- strontium-doped ZrO2 in the polar Pca2_1 phase, Sr on 3.12% of cation sites with compensating V_O on 1.56% of O sites, (111) film, equibiaxial strain +2%, one SQS realization, cell contents Zr31SrO63: r²SCAN+rVV10 (remark: not checked against measurements) lattice constant a 5.326 Å, b-axis lattice constant 5.107 Å, lattice parameter c 5.138 Å
- ZnO:Sr (8.33 cat%), layered hexagonal structure with the layers fixed flat, 0 GPa, Zn44Sr4O48 quasirandom supercell, single configuration: LDA (remark: not checked against measurements) lattice constant a 3.429 Å, lattice parameter c 4.498 Å